First-principles data

Compound & Symmetry & Case & Functional & Remark & Result \\
\hline
monoclinic HfO2 & P21/c & Si on Hf's site next to interstitial H, charge 0, spin 1/2, about C1 symmetry, nucleus: O with 1 H at 1.00 Å and 3 Hf at 2.16 to 2.23 Å, 2.89 Å from the atom with the most spin & PBEsol on HSE06 geometries & this charge is never the stable one & isotropic ¹⁷O hyperfine constant A$_{iso}$ -64.6 MHz; ¹⁷O anisotropic HFCC A$_{aniso}$ (A∥ = A$_{iso}$ + 2A_aniso) -14.1 MHz; ¹⁷O nuclear quadrupole coupling e²Qq/h -5.08 MHz; Voronoi spin population of the atom 0.080 electrons \\
IGZO & P2/m & defect pair of an aluminum-on-gallium substitution and a zinc-site vacancy, Ga and Zn ordered in rows, charge -1, spin 1/2, about C1 symmetry, nucleus: O with 2 Ga at 1.87 to 2.15 Å and 2 Zn at 2.00 to 2.03 Å, 2.54 Å from the atom with the most spin & r2SCAN on HSE06 geometries & this charge is never the stable one; in a test radical the isotropic part was over 25% off the all-electron value & isotropic ¹⁷O hyperfine constant A$_{iso}$ -10.4 MHz; ¹⁷O anisotropic HFCC A$_{aniso}$ (A∥ = A$_{iso}$ + 2A_aniso) -14.2 MHz \\
α-quartz silica & - & iridium-on-silicon substitution, charge +2, spin 1/2, about C2 symmetry, nucleus: O with 1 Si at 1.74 Å and 1 Ir at 1.80 Å, 1.8 Å from the atom with the most spin, mean of 2 alike & PBEsol on HSE06 geometries & - & isotropic ¹⁷O hyperfine constant A$_{iso}$ -6.66 MHz; ¹⁷O anisotropic HFCC A$_{aniso}$ (A∥ = A$_{iso}$ + 2A_aniso) -23.9 MHz; ¹⁷O nuclear quadrupole coupling e²Qq/h -7.93 MHz; Voronoi spin population of the atom 0.137 electrons \\
rutile germanium dioxide & - & aluminum-on-germanium substitution, charge 0, spin 1/2, about Cs symmetry, nucleus: O with 3 Ge at 1.87 to 1.93 Å, 2.65 Å from the atom with the most spin, mean of 2 alike & r2SCAN on HSE06 geometries & in a test radical the isotropic part was over 25% off the all-electron value & isotropic ¹⁷O hyperfine constant A$_{iso}$ -2.48 MHz; ¹⁷O anisotropic HFCC A$_{aniso}$ (A∥ = A$_{iso}$ + 2A_aniso) -4.84 MHz \\